Calculated properties

Crystal & System & Functional & Remark & Bond dissociation energy at 0 K [eV] \\
\hline
the gas-phase dissociation MoO2Et → Mo(O)Et + O & - & ωB97M-V//ωB97X-D3(BJ) & not checked against measurements & 6.65 \\
the gas-phase dissociation MoFCl → MoF + Cl & - & B2GP-PLYP-D3(BJ)//ωB97X-D3(BJ) & not checked against measurements & 4.10 \\
gas-phase dissociation Zn(OH)(iPr-amd) → Zn(iPr-amd) + OH & iPr-amd: N,N'-diisopropylacetamidinato & ωB97M-V//ωB97X-D3(BJ) & not checked against measurements & 4.29 \\
gas-phase dissociation CuH(acac) → CuH + acac & acac: acetylacetonato & PBE0-D3(BJ)//ωB97X-D3(BJ) & not checked against measurements & 2.62 \\
gas-phase dissociation AlMe2(OEt) → AlMe2 + OEt & - & r2SCAN-D4//ωB97X-D3(BJ) & not checked against measurements; a structure keeps a stray imaginary mode & 4.69 \\
VI$_2$ → VI + I (gas phase) & - & ωB97M-V//ωB97X-D3(BJ) & not checked against measurements & 3.17 \\
the gas-phase dissociation ScCl3(OH2) → ScCl3 + H2O & - & ωB97M-V//ωB97X-D3(BJ) & not checked against measurements & 1.23 \\
the gas-phase dissociation CoF(OH) → Co(OH) + F & - & ωB97M-V//ωB97X-D3(BJ) & not checked against measurements; spin-contaminated & 5.32 \\
H$_2$CN → HCN + H (gas phase) & parent molecule: methaniminyl radical & ωB97M-V//ωB97X-D3(BJ) & not checked against measurements & 1.14 \\
ZrF$_4$(PH$_3$) → ZrF$_3$(PH$_3$) + F (gas phase) & - & ωB97M-V//ωB97X-D3(BJ) & not checked against measurements & 6.72 \\
CrF$_3$ → CrF$_2$ + F (gas phase) & - & ωB97M-V//ωB97X-D3(BJ) & not checked against measurements & 4.57 \\
FeI(CO)$_3$ → Fe(CO)$_3$ + I (gas phase) & - & ωB97M-V//ωB97X-D3(BJ) & not checked against measurements; a ground state's spin is unsure & 2.49 \\